1. HfVO4 in No. 13: r2SCANh computed energy band gap 2.0 eV
2. Ag3V2O8 in No. 2: r2SCAN+U net magnetization 0.0 μB per atom